## RbMo2F7 (I4/mmm)
r2SCAN+U results
enthalpy of formation: -2.76 eV atom⁻¹

## B2Ni6Re3Ta7 (Amm2, #38)
PBE results
enthalpy of formation: -0.45 eV atom⁻¹

## H5IrSr2 (P4/nmm, #129)
PBE results
enthalpy of formation: -0.59 eV atom⁻¹

## Be9Ni (R3m, #160), without spin polarization
r2SCAN results
enthalpy of formation: -0.04 eV atom⁻¹

## NpOsPt (R3m, #160)
PBE results
enthalpy of formation: -0.29 eV atom⁻¹

## FeTiF7 (I4122)
r2SCAN+U results
enthalpy of formation: -3.12 eV atom⁻¹

## Cs3Sb7 (P2_1/m, #11)
r2SCAN results
enthalpy of formation: -0.39 eV atom⁻¹

## AsMnO6V (P312, #149)
r2SCAN+U results
enthalpy of formation: -1.92 eV atom⁻¹

## F6KTi2 (Fm-3m, #225)
r2SCAN+U results
enthalpy of formation: -3.45 eV atom⁻¹

## Li7NO2 (R3m, #160)
HSE06 results
enthalpy of formation: -1.22 eV atom⁻¹

## Br10Pb7S2 (Pm, #6), without spin polarization
PBE results
enthalpy of formation: -0.82 eV atom⁻¹

## FeIn2Zr6 (P-62m, #189)
PBEsol results
enthalpy of formation: -0.27 eV atom⁻¹

## Ba3ScS4Cl (I4/mcm)
r2SCAN results
enthalpy of formation: -2.44 eV atom⁻¹

## Cl6CuPd2 (P-1, #2)
r2SCAN+rVV10 results
enthalpy of formation: -0.71 eV atom⁻¹

## Ti2V2C3P (P63/mmc)
r2SCAN results
enthalpy of formation: -0.88 eV atom⁻¹

## BaNiSe2 (P4/nmm)
r2SCAN results
enthalpy of formation: -1.33 eV atom⁻¹

## UIr3B2 (P6/mmm)
r2SCAN results
enthalpy of formation: -0.61 eV atom⁻¹

## BaMg5P4 (P2_1/m, #11)
r2SCAN+rVV10 results
enthalpy of formation: -0.91 eV atom⁻¹

## Ac2CrMoO6 (P2_1/c, #14)
r2SCAN+U results
enthalpy of formation: -3.06 eV atom⁻¹

## CaMoN3Na (Cc, #9)
PBE results
enthalpy of formation: -0.70 eV atom⁻¹

## B8Ni7 (Immm, #71)
PBE results
enthalpy of formation: -0.16 eV atom⁻¹

## Ag6Al11Ca2 (R-3m, #166)
r2SCAN results
enthalpy of formation: -0.17 eV atom⁻¹

## BaLu2MgO5 (Pnma, #62)
HSE06 results
enthalpy of formation: -3.21 eV atom⁻¹

## Ag2MgPm (Fm-3m, #225)
PBEsol results
enthalpy of formation: -0.29 eV atom⁻¹

## Cs15Mn2O3 (P-6, #174)
r2SCAN results
enthalpy of formation: -0.53 eV atom⁻¹

## Tl3IrF6 (P-3m1)
r2SCAN results
enthalpy of formation: -1.80 eV atom⁻¹

## AcSF (P4/nmm)
r2SCAN results
enthalpy of formation: -3.51 eV atom⁻¹

## CuNa2P (Cmcm, #63)
PBE results
enthalpy of formation: -0.39 eV atom⁻¹

## Al2IrO6 (P4_2/mnm, #136)
r2SCAN results
enthalpy of formation: -2.13 eV atom⁻¹

## Ba2BiLaO6 (Fm-3m, #225)
HSE06 results
enthalpy of formation: -2.37 eV atom⁻¹

## V4MoGaC4 (P-6m2), no spin
r2SCAN results
enthalpy of formation: -0.51 eV atom⁻¹

## LiMnTe2 (P3m1, #156)
PBE results
enthalpy of formation: -0.30 eV atom⁻¹